DFT results

a-InGaZnO4 at a low density of 4.75 g/cm³, In atom (bonded to 5 O at 2.06 to 2.32 Å), no defects, quench #3 by LAK on r²SCAN geometries (remark: such values missed their lab check, which had only other elements; a learned potential made the glass; the sign means little, as η is near 1) => quadrupole coupling C_Q of ¹¹⁵In 193 MHz